Computed values

HfVS2Se2 in Pm, sheet, 2 layers by vdW-DF2 (remark: doubtful) → work function Φ 6.00 eV
WTiN₂ in P3m1 by SCAN → DOS within ~0.4 eV of EF 0.558 states/eV per atom
Ga₃VNb₄ in I4/mcm by SevenNet-0 (machine-learned potential) → E_f -0.33 eV atom⁻¹
Pb2CdSTe2 in P-3m1, (10-10) surface, 11.3 Å film by r²SCAN+rVV10 → IP 4.69 eV
ordered Ta₁.₅Nb₀.₅CoSi₂ in C2 by DFT-PBEsol (remark: doubtful: it relaxed to a cell whose proportions differ from the given one's by over 8%) → atomic volume 13.8 A^3/atom
bismuth oxytelluride in I4/mmm, substitutional Se on the O site (Se(O)), sublattice concentration 1/10 by r²SCAN+D3(BJ) → energy of substitution 3.17 eV
WTaSe₄ in P6̄m2, neutral F interstitial (Fᵢ), relative to the pure elements, supercell of 24 atoms by PET-MAD-S 1.6 (machine-learned potential) (remark: doubtful: it includes the strain energy of another functional's geometry) → formation enthalpy -0.92 eV
B₆Sb in R3̄m by MACE-MPA-0 (machine-learned potential) → atomic volume 10.6 A^3/atom
MoTiHf₂N₂(010) surface in Amm2, 14.9 Å thick film by optB88-vdW → work function Φ 3.93 eV
Zn₂CdPbSe₄(100) surface in I4̄, 9.2 Å thick film by MACE-MPA-0+D3(BJ) (machine-learned potential) → surface energy γ 0.40 J/m²
CsIBrF in I4/mmm by DFT-HSE06 → calculated energy band gap 2.82 eV
NiMg₂O₃ in P3̄m1 by BEEF-vdW → largest local spin magnetic moment μ_spin 1.552 μB
chalcopyrite-type CuPN₂, substitutional Se on the N site (Se(N)), sublattice concentration 1/20 by r²SCAN+rVV10 → total magnetic moment per cell 1 μB, largest local spin magnetic moment μ_spin 0.207 μB
Pd₇Mo(100) surface in I4/mmm, 5.8 Å thick film by DFT-HSE06 → DOS within ~0.2 eV of EF 0.575 states/eV per atom
CuPt₂Co₂(110) surface in Imm2, 6.4 Å thick film by DFT-PBEsol → DOS within ~0.2 eV of EF 1.053 states/eV per atom, electron spin polarization in an energy window around EF -61.98 %, largest local spin magnetic moment μ_spin 1.924 μB
ordered PbSn₂Zn₀.₅Hg₀.₅Se₄ in C2/m by DFT-PBEsol → E_f -0.38 eV atom⁻¹
IrWNb₆ in Amm2 by PET-OMat-S (machine-learned potential) → isotropic shear modulus μ (Hill approximation) 61.22 GPa, Young's modulus (Voigt–Reuss–Hill average) 167.4 GPa, isotropic Poisson ratio (VRH) 0.367
La₈P₃NS₃ in R3̄m, substitutional Se on the P site (Se(P)), sublattice concentration 1/6 by r²SCAN+SOC → DOS within ~0.4 eV of EF 0.603 states/eV per atom
V6PdSb in Pm-3 by DFT-PBEsol → a 4.820 Å
Pt5P2 in C2/c, (001) surface, 7.3 Å film by DFT-HSE06 → calculated energy band gap 0.00 eV
PbIr in Cmcm by vdW-DF-C09 → calculated energy band gap 0.00 eV
Sc2Ti2Sn2O in I4/mmm by DFT-HSE06 → DOS within ~0.2 eV of EF 0.718 states/eV per atom
Al₄CuNi₂ in R3m by r²SCAN+rVV10 → DOS within ~0.2 eV of EF 0.421 states/eV per atom
Mg₂SrH₆ in P4/mmm by DFT-HSE06 → calculated largest spacing between adjacent energy levels near the Fermi level 3.740 eV, calculated occupied-unoccupied gap 3.740 eV
Ge₃Si₂C in P3m1, neutral Si antisite on the Ge site (Si(Ge)) (next to 1 C), relative to the pure elements, supercell of 54 atoms by DFT (LDA) (remark: doubtful: it includes the strain energy of another functional's geometry) → formation enthalpy -0.39 eV
W₂Nb in Cmmm by HISS → calculated energy band gap 0.00 eV
Al₇P₃As₄ in R3m, neutral Al vacancy (V(Al)) (site 5 of 7), cell size N_atoms = 42 by HSE12s (remark: doubtful: a hybrid seldom loses a moment, so this one has probably kept a false state from its start) → calculated largest spacing between adjacent energy levels near the Fermi level 0.628 eV, calculated occupied-unoccupied gap 0.000 eV, total magnetic moment per cell 0.000 μB, largest local spin magnetic moment μ_spin 0.427 μB
RhTa₂Zr₂(101) surface in I4/mmm, 13.0 Å thick film by DFT-PBEsol → surface energy γ 2.43 J/m²
NdRbS₂(112̄0) surface in R3̄m, 4.1 Å thick film by DFT-r2SCAN → calculated energy band gap 1.49 eV
Ca2RhN2 in I4/mmm, (001) surface, 18.4 Å film by HSEsol (remark: doubtful: it includes the strain energy of another functional's geometry) → surface energy γ 0.90 J/m²
PdAuIn2 in Fm-3m, (110) surface, 4.7 Å film by r²SCAN+rVV10 → calculated energy band gap 0.00 eV
Ga₅CoEr in P4/mmm, neutral Ga vacancy (V(Ga)) (12-fold site), cell size N_atoms = 28 by DFT-PBEsol → average nearest-neighbor outward relaxation at the defect site -0.021 Å, max. displacement of host atoms 0.037 Å